## AgCd₂AlS₄ (I4̄2m, tetragonal)
DFT-r2SCAN results
crystal density: 4.35 g/cm³
E_compound − E_competing phases: 0 meV atom⁻¹
atomization energy per atom: 3.41 eV per atom

## chalcopyrite CuAlS₂
r2SCAN+rVV10 results
crystal density: 3.53 g/cm³
E_compound − E_competing phases: -53 meV atom⁻¹
atomization energy per atom: 4.48 eV per atom
experimental value: density 3.45 g/cm³

## Ti₁₇N₁₈ (P3m1, trigonal)
r2SCAN+rVV10 results
crystal density: 5.35 g/cm³
E_compound − E_competing phases: 72 meV atom⁻¹
atomization energy per atom: 6.77 eV per atom
DOS(EF): 0.37 per eV per atom

## Sc4Ir5Ga (P4/mmm)
DFT-r2SCAN results
crystal density: 12.57 g/cm³
atomization energy per atom: 6.45 eV per atom
DOS(EF): 0.203 per eV per atom

## Ta4Al2C3 (P-3m1)
DFT-r2SCAN results
crystal density: 11.19 g/cm³
E_compound − E_competing phases: 32 meV atom⁻¹
atomization energy per atom: 7.41 eV per atom
DOS(EF): 0.19 per eV per atom

## Zn₆Al₁₀B (R3̄m, rhombohedral)
DFT-r2SCAN results
crystal density: 4.42 g/cm³
E_compound − E_competing phases: 27 meV atom⁻¹
atomization energy per atom: 2.98 eV per atom
DOS(EF): 0.31 per eV per atom

## Li₂Ni₂Mo₃O₁₂ (P1̄, triclinic)
r2SCAN+U results
crystal density: 4.03 g/cm³
experimental value: Li2Ni2Mo3O12 (Pnma): density 4.36 g/cm³ (single crystal)

## Sc₄Zr₂Cu₈Be₁₂Zn₃ (I4/mmm, tetragonal)
DFT (LDA) results
crystal density: 5.70 g/cm³
E_compound − E_competing phases: 20 meV atom⁻¹
DOS(EF): 0.38 per eV per atom

## Rb₂Cr₂O₇ (C2/c, monoclinic)
DFT-r2SCAN results
crystal density: 3.29 g/cm³
E_compound − E_competing phases: -30 meV atom⁻¹
atomization energy per atom: 4.61 eV per atom
experimental value: Rb2Cr2O7 (triclinic, P-1): density 3.125 g/cm³

## Y₂RuTe₂ (P3̄m1, trigonal)
r2SCAN+rVV10 results
crystal density: 6.34 g/cm³
atomization energy per atom: 4.69 eV per atom
DOS(EF): 0.31 per eV per atom

## YAl₃C₃ (R3m, rhombohedral)
DFT-r2SCAN results
crystal density: 3.89 g/cm³
E_compound − E_competing phases: 14 meV atom⁻¹
atomization energy per atom: 5.81 eV per atom

## Ni18Ge7Si2 (R3m)
DFT-r2SCAN results
crystal density: 8.59 g/cm³
E_compound − E_competing phases: 5 meV atom⁻¹
atomization energy per atom: 4.78 eV per atom
DOS(EF): 0.26 per eV per atom